At the optPBE-vdW level, Ti<sub>3</sub>Ru<sub>2</sub>In<sub>3</sub> (P-62m, no. 189) shows a ΔE<sub>f</sub> of -0.30 eV per atom. According to PET-OMat-S (machine-learned potential), MoTiSiC<sub>3</sub> (P3m1, no. 156) has a wavenumber of the lowest-lying optical phonon at the Brillouin zone centre (negative if imaginary) of 86.30 cm-1.